Computed values

| Crystal | System | Method | Remark | Ground-state QTAIM charge of W [e] | net Bader charge of the core-ionized tungsten atom, core-hole charge included [e] |
|---|---|---|---|---|---|
| clean (110) surface of tungsten | surface W atom (bonded to H and 10 W; level with the adsorbate-free surface's top heavy atom; one of 2 alike) beside reacted NH2 (split into NH (on W) and H (on W)), adsorption density 0.88 nm⁻² | r2SCAN on r2SCAN+rVV10 geometries | other products may be lower | 0.07 | -0.51 |